Computed values

Within HSE06 on r2SCAN geometries, a Zn atom (bonded to 5 O; 3.50 Å from the defect) at an O vacancy with one H 2.4 Å away (charge -1; as H on metal; the missing O was bonded to 4 Zn; the metals nearest to the vacant site are Zn at 1.6 Å, Zn at 1.6 Å, Zn at 1.8 Å, Zn at 2.3 Å and Zn at 3.2 Å) in gallium zinc oxide (amorphous, 1 Ga per 5 Zn) (remark: such values missed their lab check; a learned potential made the glass; the structure isn't a minimum in HSE06; it may ionize in a larger cell; metals trap two of the electrons, and in HSE06 such forms are almost never as stable as charge +1) is found to have a ⁶⁷Zn C_Q of 6.7 MHz.
Within HSE06 on r2SCAN geometries, a Zn atom (with a share of the trapped electrons; neighbours O at 1.95, 2.00 and 2.07 Å; nearest metal Ga at 2.41 Å; 4.01 Å from the defect) at interstitial H (charge -1; as a hydroxyl; nearest metals Zn at 2.2 Å, Zn at 2.4 Å, Zn at 2.4 Å, Zn at 2.5 Å and Zn at 2.6 Å) in gallium zinc oxide (amorphous, 1 Ga per 2 Zn) (remark: such values missed their lab check; a learned potential made the glass; metals trap two of the electrons, and in HSE06 such forms are almost never as stable as charge +1; includes a lasting rearrangement of the glass) is found to have a ⁶⁷Zn C_Q of -19.2 MHz and an EFG tensor asymmetry of 0.28.